1. SrYAl<sub>4</sub> (space group F-43m): vdW-DF2 calculated E<sub>g</sub> 0.0 eV
2. Hf2Pb (space group I4/mmm): r2SCAN lowest q = 0 optical phonon frequency ν<sub>opt</sub> (minus sign if imaginary) 119.8 cm⁻¹
3. LiAg<sub>2</sub>Al<sub>3</sub>Te<sub>6</sub> (space group P31m): HSE06 calculated E<sub>g</sub> 0.8 eV
4. Zr<sub>2</sub>TiPd<sub>2</sub>In<sub>3</sub> (space group Amm2): HSE03 DOS within ~0.2 eV of E<sub>F</sub> 0.461 states/eV per atom, near-E<sub>F</sub> spin polarization 24.93 %, largest on-site spin moment 0.784 μB
5. Cd2Zn5O7 (space group R3m): r2SCAN formation energy -1.5 eV atom⁻¹
6. Cu<sub>4</sub>SnSb<sub>10</sub> (space group R3m): PET-OMat-S (machine-learned potential) formation energy 0.2 eV atom⁻¹
7. CuCrO<sub>2</sub> (space group Cmcm), uniaxial [100] strain of +1.5%: optPBE-vdW net magnetization 0.0 Bohr magnetons per atom
8. Pb<sub>4</sub>Sb<sub>2</sub>O (space group I4/mmm): PBEsol C<sub>44</sub> 10.20 GPa, ν<sub>VRH</sub> 0.336, longitudinal wave velocity of the polycrystalline aggregate 2.973 km s⁻¹, speed of sound (shear waves, polycrystal) 1.476 km s⁻¹, θ<sub>D</sub>^el 163.2 K
9. LuScTa<sub>2</sub>O<sub>8</sub> (space group P2): LDA calculated E<sub>g</sub> 4.1 eV
10. 2H-TaS<sub>2</sub>, uniaxial [11-20] strain of +1.5%: HSE06+D3(BJ) calculated E<sub>g</sub> 0.0 eV
11. Li<sub>8</sub>Al (space group I4/mmm), keeping the Ag<sub>8</sub>Al lattice: SevenNet-l3i5 (machine-learned potential) lowest q = 0 optical phonon frequency ν<sub>opt</sub> (minus sign if imaginary) 178.3 cm⁻¹
12. Y<sub>3</sub>BiSe<sub>4</sub>F<sub>4</sub> (space group P3m1): HSE06+D3(BJ) speed of sound (shear waves, polycrystal) 2.584 km s⁻¹, θ<sub>D</sub>^el 323.7 K
13. Cd2Sc3InO8 (space group R-3m), -2.4% biaxial strain in the (0001) plane: SevenNet-0 (machine-learned potential) energy relative to the unstrained structure 11.08 meV per atom, mean in-plane stress σ<sub>∥</sub> (positive = tensile) -5.492 GPa
14. Sc<sub>2</sub>YAlN<sub>4</sub> (space group P3m1): LDA+SOC C<sub>13</sub> 118.1 GPa, C<sub>33</sub> 171.5 GPa, C<sub>44</sub> 102.3 GPa, ν<sub>VRH</sub> 0.339, longitudinal wave velocity of the polycrystalline aggregate 7.446 km s⁻¹, speed of sound (shear waves, polycrystal) 3.675 km s⁻¹
15. Ga4NP3 (space group R3m): GFN1-xTB (tight binding) lowest q = 0 optical phonon frequency ν<sub>opt</sub> (minus sign if imaginary) 56.59 cm⁻¹
16. Ti<sub>6</sub>Mn<sub>3</sub>TlIn<sub>2</sub> (space group Cmmm): vdW-DF3-opt2 average volume per atom 16 Å3/atom
17. YZrSb (space group P4/nmm): HSE06 (remark: without LO-TO splitting) highest phonon wavenumber at q = 0 (without LO–TO splitting) 242 cm⁻¹
18. La<sub>5</sub>YAu<sub>4</sub>Cd<sub>2</sub> (space group I4mm): r2SCAN formation energy -0.7 eV atom⁻¹
19. Sr<sub>2</sub>SnPbSi (space group Pm), +1.2% equibiaxial strain in (010): PBEsol average volume per atom 31 Å3/atom
20. TaV<sub>2</sub>CN<sub>2</sub> (space group Cm): PET-OMat-S (machine-learned potential) G<sub>VRH</sub> 213.1 GPa, Hill-averaged Young's modulus 521.4 GPa, ν<sub>VRH</sub> 0.223, longitudinal wave velocity of the polycrystalline aggregate 8.040 km s⁻¹, speed of sound (shear waves, polycrystal) 4.798 km s⁻¹, θ<sub>D</sub>^el 742.6 K
21. Lu4P3Sb (space group Cmmm, No. 65): r2SCAN average volume per atom 23 Å3/atom
22. La<sub>2</sub>NiPtBi<sub>2</sub> (space group P-4m2): LDA average volume per atom 25 Å3/atom
23. InAlTeS<sub>2</sub> (space group Cm): r2SCAN+D3(BJ) average volume per atom 26 Å3/atom
24. Ba<sub>4</sub>H<sub>4</sub>At<sub>3</sub>I (space group I4mm): PBEsol average volume per atom 29 Å3/atom
25. niobium tungsten ruthenium silicide (NbWRu6Si4) (space group I4/mmm, No. 139), under 6 GPa: PBEsol unit-cell parameter a 4.051 Å, lattice parameter c 18.84 Å, crystallographic density D<sub>x</sub> 10.69 g/cm³, average distance from each atom to its closest neighbor 2.505 Å, d<sub>min</sub>(W–first shell) 2.742 Å, distance from tungsten to the furthest atom in its first coordination sphere 3.229 Å
26. PtCu3 (space group Pm-3m): PBEsol electron-phonon coupling constant λ 0.128, electron mean free path (EMFP) at room temperature 28.64 nm
27. CsNO<sub>3</sub> (space group R3m): TASK electron effective mass 4.15 m_0
28. Mg<sub>2</sub>CuGaSe<sub>4</sub> (space group I-42m): r2SCAN formation energy -1.0 eV atom⁻¹
29. tantalum tungsten molybdenum phosphide (Ta2WMoP4) (space group P-6m2, No. 187): PBEsol DOS within ~0.2 eV of E<sub>F</sub> 0.437 states/eV per atom, G<sub>VRH</sub> 138.1 GPa, Hill-averaged Young's modulus 345.1 GPa, C<sub>11</sub> 334.4 GPa, C<sub>12</sub> 131.4 GPa, C<sub>13</sub> 179.1 GPa
30. AlB2-type CrB2 (space group P6/mmm), +1.5% biaxial strain in the (11-20) plane: HSE06 net magnetization 0.8 Bohr magnetons per atom
31. ordered Mg<sub>0.25</sub>Zn<sub>0.75</sub>O (space group Cmmm), uniaxial [100] strain of -1.6%: vdW-DF-cx average volume per atom 10 Å3/atom
32. Cd3Zn3S2Te4 (space group P3m1), +1.12% shear strain between [1-100] and [0001]: r2SCAN (remark: without LO-TO splitting) highest phonon wavenumber at q = 0 (without LO–TO splitting) 313 cm⁻¹